Calculated properties

formula  symmetry  system  functional  hole effective mass (harmonic mean over directions) [m_0]
Zn2PI  R3m  isolated sheet, 4L  rev-vdW-DF2  0.172